{"compound": "Nb5V5Pd2", "space_group": "#47", "system": "1 + 1 superlattice", "method": "r²SCAN", "mean bond length at the Nb site for 8-fold coordination [Å]": 2.721}
{"compound": "Nb5V5Cr2", "space_group": "#47", "system": "1 + 1 superlattice", "method": "r²SCAN", "mean bond length at the Nb site for 8-fold coordination [Å]": 2.708}